compound	system	theory	remark	result
amorphous In-Zn oxide (In:Zn = 1:3)	Zn atom (bonded to 5 O; to 4 O without the defect; 3.83 Å from the defect) at an O vacancy with one H 3.7 Å away (charge -1; as H on metal; the missing O was bonded to 4 Zn; the metals nearest to the vacant site are Zn at 1.3 Å, Zn at 1.7 Å, Zn at 1.7 Å, Zn at 2.8 Å and In at 3.3 Å)	DFT-r2SCAN	such values missed their lab check; a learned potential made the glass; it may ionize in a larger cell; metals trap two of the electrons, and in HSE06 such forms are almost never as stable as charge +1; includes a lasting rearrangement of the glass	quadrupole coupling C_Q of ⁶⁷Zn -10.7 MHz; field-gradient asymmetry η 0.08
amorphous 5:1:3 indium-gallium-zinc oxide	Zn atom (bonded to 4 O; 3.96 Å from the defect) at an O vacancy (charge 0; the missing O was bonded to 4 In; nearest metals In at 1.8 Å, In at 1.9 Å, In at 1.9 Å, In at 3.6 Å and In at 3.7 Å)	LAK on r2SCAN geometries	such values missed their lab check; a learned potential made the glass	quadrupole coupling C_Q of ⁶⁷Zn 18.8 MHz